At the ωB97X-D3(BJ) level, gaseous W(CO)2(NH3)⁻ (doublet, anion of: amminedicarbonyltungsten) shows a Hirshfeld atomic charge of W of -0.27 e, a Hirshfeld charge q(CO) of each carbonyl ligand of -0.46 e, a q_Hirshfeld(NH3) of 0.19 e, a spin population (Hirshfeld) of the tungsten atom of 0.89, a Hirshfeld spin population on each CO ligand of 0.00 and a Hirshfeld spin population ρs(NH₃) of 0.10.
According to ωB97X-D3(BJ), gaseous W(PF3)3 (name: tris(trifluorophosphine)tungsten) has a Hirshfeld atomic charge of W of 0.22 e and a Hirshfeld charge on each trifluorophosphine ligand of -0.07 e.
At the ωB97X-D3(BJ) level, gaseous WOCl4(OH2)⁺ (doublet, cation of: aquatetrachlorooxotungsten) shows a Hirshfeld atomic charge of W of 0.68 e, a charge from Hirshfeld population analysis on the lone O bound to the central W of -0.17 e, a lowest Cl Hirshfeld atomic charge of 0.03 e, a maximum Hirshfeld partial charge among the Cl atoms of 0.10 e, a Hirshfeld charge on the aqua ligand of 0.25 e and a spin population (Hirshfeld) of the tungsten atom of 0.01.
At the ωB97X-D3(BJ) level, gaseous WO2Br⁻ (singlet, anion of: bromodioxotungsten) shows a Hirshfeld atomic charge of W of 0.20 e, a Hirshfeld atomic charge of each O of -0.45 e and a Hirshfeld atomic charge of Br of -0.29 e.
At the ωB97X-D3(BJ) level, gaseous WF5(NEtMe)⁺ (doublet, cation of: (ethylmethylamido)pentafluorotungsten) (remark: the ion is at best metastable) shows a Hirshfeld atomic charge of W of 1.05 e, a lowest F Hirshfeld atomic charge of -0.12 e, a maximum Hirshfeld partial charge among the F atoms of -0.09 e, a q_Hirshfeld(NEtMe) of 0.50 e, a spin population (Hirshfeld) of the tungsten atom of 0.03 and a lowest Hirshfeld spin population on a single F atom of 0.00.
At the ωB97X-D3(BJ) level, gaseous WHF (name: fluorohydridotungsten) shows a Hirshfeld atomic charge of W of 0.38 e, a Hirshfeld atomic charge of H of -0.13 e, a Hirshfeld atomic charge of F of -0.25 e, a spin population (Hirshfeld) of the tungsten atom of 3.86, a spin population (Hirshfeld) of the hydrogen atom of 0.04 and a spin population (Hirshfeld) of the fluorine atom of 0.10.
At the ωB97X-D3(BJ) level, gaseous WH2 (name: tungsten dihydride) shows a Hirshfeld atomic charge of W of 0.26 e, a Hirshfeld atomic charge of each H of -0.13 e, a spin population (Hirshfeld) of the tungsten atom of 3.94 and an integrated spin density on each H atom (Hirshfeld partitioning) of 0.03.
According to ωB97X-D3(BJ), gaseous WF5(NCO)⁺ (doublet, cation of: pentafluoro(isocyanato)tungsten) has a Hirshfeld atomic charge of W of 1.10 e, a lowest F Hirshfeld atomic charge of -0.10 e, a maximum Hirshfeld partial charge among the F atoms of -0.06 e, a Hirshfeld charge on the isocyanato ligand of 0.36 e, a spin population (Hirshfeld) of the tungsten atom of 0.01 and a lowest Hirshfeld spin population on a single F atom of 0.00.